Calculated properties

We ran rev-vdW-DF2//r2SCAN+rVV10 on BuNH2 adsorbed on Si(100)-(2×1), with one Cl on each dimer atom (coverage 0.85 × 10¹⁴ cm⁻², molecular state) (remark: not checked against measurements) and found that its adsorption energy (negative if bound) is -0.53 eV.
We ran r2SCAN+rVV10 on SiPh(OMe)3 adsorbed on β-Si3N4(0001) with 6.0 F and 6.0 NH per nm² (coverage 0.67 per nm², intact) (remark: not checked against measurements) and found that its adsorption energy (negative if bound) is -0.81 eV.
We ran ωB97M-V//r2SCAN+rVV10 on adsorbed H2 on rutile TiO2(110) after fluorination to 5.2 terminal plus 5.2 bridging F per nm² (coverage 0.87 × 10¹⁴ cm⁻², molecular state) (remark: not checked against measurements; depends on the slab's thickness; the surface is metastable, as it has a lower form) and found that its adsorption energy (negative if bound) is -0.07 eV.
When CH3 adsorbed on the hydroxylated α-Al2O3 (0001) surface (15.3 bridging OH nm⁻²) (coverage 0.73 × 10¹⁴ cm⁻², molecular state) is calculated with HSE06-D3//r2SCAN+rVV10 (remark: not checked against measurements), the adsorption energy (negative if bound) is -0.23 eV.
We ran rev-vdW-DF2//r2SCAN+rVV10 on atomic Cl adsorbed on amorphous SiO2 with 2.1 OSiMe3 and 2.1 OH per nm² (areal density of adsorbates: 0.69 nm⁻²) (remark: not checked against measurements; distant slab atoms move, so it may depend on the cell's size; one small patch, and a learned potential made the glass; the surface is metastable, as it has a lower form; at best metastable, as a reacted form is lower in r2SCAN+rVV10) and found that its adsorption energy (negative if bound) is -0.65 eV and its adsorption energy (against half a free Cl2 molecule) is 0.76 eV.
When atomic Cl adsorbed on amorphous Si2N2O with 1.7 NH2, 3.4 OH and 3.4 NH per nm² (areal density of adsorbates: 0.85 nm⁻²) is calculated with rev-vdW-DF2//r2SCAN+rVV10 (remark: not checked against measurements; one small patch, and a learned potential made the glass; the surface is metastable, as it has a lower form), the adsorption energy (negative if bound) is -1.38 eV and the adsorption energy (against half a free Cl2 molecule) is 0.04 eV.
We ran RPBE//rev-vdW-DF2 on the Mo2N(001) slab (β phase, Mo/N termination) with NH3 adsorbed (remark: the same calculation in rev-vdW-DF2 missed its lab check; the program warned about an electronic state) and found that its adsorption energy (negative if bound) is -0.73 eV.
We ran rev-vdW-DF2 on Nb(OEt)5 adsorbed on bare Cu(111) (coverage 0.67 per nm², intact) (remark: the same calculation in r2SCAN+rVV10 missed its lab check; counts from the monomer, though the vapour can be largely dimers) and found that its adsorption energy (negative if bound) is -1.28 eV.